With r²SCAN, we obtain for a neutral Y-on-Zn antisite in Y8IrZn2 (P-1) (33-atom cell) a mean outward shift of the defect site's first shell of neighbours of 0.098 Å and a largest shift of a host atom of 0.361 Å.
Calculations on the neutral N vacancy (site 2 of 2) in Ga4N3P (I-42m, tetragonal) (32-atom cell) with r²SCAN yield a mean outward shift of the defect site's first shell of neighbours of -0.009 Å and a largest shift of a host atom of 0.168 Å.
Calculations on the neutral Mg vacancy in MgPb2SnTe4 (P2/m, monoclinic) (32-atom cell) with r²SCAN yield a mean outward shift of the defect site's first shell of neighbours of 0.110 Å and a largest shift of a host atom of 0.140 Å.
Calculations on a neutral Te vacancy (site 1 of 3) in WMo2Te6 (P-6m2) (36-atom cell) with r²SCAN+rVV10 yield a mean outward shift of the defect site's first shell of neighbours of -0.077 Å and a largest shift of a host atom of 0.093 Å.
Calculations on the neutral H vacancy (1-fold site) in Cs2CaH4 (I4/mmm, tetragonal) (35-atom cell) with r²SCAN yield a mean outward shift of the defect site's first shell of neighbours of 0.074 Å and a largest shift of a host atom of 0.083 Å.
With r²SCAN, we obtain for a neutral Zn vacancy (site 1 of 4) in Mg3ScZn8 (P3m1) (36-atom cell) a mean outward shift of the defect site's first shell of neighbours of -0.056 Å and a largest shift of a host atom of 0.103 Å.
Calculations on a neutral Al vacancy (site 1 of 4) in ScInAl2N4 (P3m1) (48-atom cell) with r²SCAN (remark: doubtful: the result may have an error that comes from the set-up or the analysis) yield a mean outward shift of the defect site's first shell of neighbours of 1.293 Å.
Calculations on the neutral Sb vacancy (site 3 of 3) in CdSb6S8I4 (P-1, triclinic) (38-atom cell) with GGA-PBEsol yield a mean outward shift of the defect site's first shell of neighbours of 0.273 Å and a largest shift of a host atom of 0.745 Å.
With r²SCAN, we obtain for the neutral Au vacancy in Hf5Fe2Au (I4/mcm, tetragonal) (32-atom cell) a mean outward shift of the defect site's first shell of neighbours of -0.004 Å and a largest shift of a host atom of 0.107 Å.
Calculations on the neutral Ba vacancy in BaHfP2 (R-3m, rhombohedral) (28-atom cell) with r²SCAN yield a mean outward shift of the defect site's first shell of neighbours of 0.013 Å and a largest shift of a host atom of 0.142 Å.
Calculations on a neutral S vacancy (site 2 of 5) in CdHg3ZnS5 (Cm) (30-atom cell) with r²SCAN yield a mean outward shift of the defect site's first shell of neighbours of -0.323 Å and a largest shift of a host atom of 0.807 Å.
Calculations on the neutral Te vacancy (site 3 of 3) in Pb7SeTe6 (I4/mmm, tetragonal) (28-atom cell) with r²SCAN yield a mean outward shift of the defect site's first shell of neighbours of -0.080 Å and a largest shift of a host atom of 0.692 Å.
Calculations on a neutral O vacancy (next to 2 Ge and 1 Si) in GeSiO4 (P-421m) (24-atom cell) with r²SCAN yield a mean outward shift of the defect site's first shell of neighbours of -0.170 Å and a largest shift of a host atom of 0.601 Å.
Calculations on the neutral Pt vacancy in HfRhPtZn (I-4m2, tetragonal) (32-atom cell) with r²SCAN yield a mean outward shift of the defect site's first shell of neighbours of -0.030 Å and a largest shift of a host atom of 0.093 Å.
With r²SCAN, we obtain for a neutral Sc vacancy (13-fold site) in Sc6NiGa2 (P-62m) (27-atom cell) a mean outward shift of the defect site's first shell of neighbours of 0.002 Å and a largest shift of a host atom of 0.274 Å.
With HSE, we obtain for the neutral I vacancy (site 1 of 4) in TlAlI4 (P21/c, monoclinic) (24-atom cell) a mean outward shift of the defect site's first shell of neighbours of -0.270 Å and a largest shift of a host atom of 0.316 Å.
With r²SCAN, we obtain for the neutral Cs vacancy (6-fold site) in Cs4Fe2O5 (C2/c, monoclinic) (44-atom cell) (remark: not the ground state) a mean outward shift of the defect site's first shell of neighbours of 0.161 Å and a largest shift of a host atom of 0.552 Å.
With r²SCAN, we obtain for a neutral S vacancy (next to 1 Sn and 2 Zr) in SnZr2MoS8 (C2/m) (24-atom cell) a mean outward shift of the defect site's first shell of neighbours of 0.136 Å and a largest shift of a host atom of 0.383 Å.
Calculations on the neutral P vacancy in MgCuP (F-43m, cubic) (24-atom cell) with r²SCAN yield a mean outward shift of the defect site's first shell of neighbours of -0.076 Å and a largest shift of a host atom of 0.435 Å.
Calculations on the neutral Pd vacancy (next to 1 Au, 8 Pd and 3 Pt) in PtPd6Au2 (C2/m, monoclinic) (36-atom cell) with r²SCAN yield a mean outward shift of the defect site's first shell of neighbours of -0.054 Å and a largest shift of a host atom of 0.097 Å.
Calculations on a neutral Ru vacancy in ScRu2Ge2 (I4/mmm) (25-atom cell) with r²SCAN yield a mean outward shift of the defect site's first shell of neighbours of -0.261 Å and a largest shift of a host atom of 0.267 Å.
Calculations on the neutral K vacancy in KInTe2 (I4/mcm, tetragonal) (32-atom cell) with r²SCAN yield a mean outward shift of the defect site's first shell of neighbours of -0.056 Å and a largest shift of a host atom of 0.412 Å.
With r²SCAN, we obtain for the neutral Nb vacancy (next to 12 Co, 1 Mo and 3 Nb) in Nb3MoCo8 (P3m1, trigonal) (36-atom cell) a mean outward shift of the defect site's first shell of neighbours of -0.046 Å and a largest shift of a host atom of 0.197 Å.
Calculations on a neutral In vacancy in Pt5InGe (P4/mmm) (28-atom cell) with r²SCAN yield a mean outward shift of the defect site's first shell of neighbours of -0.064 Å and a largest shift of a host atom of 0.083 Å.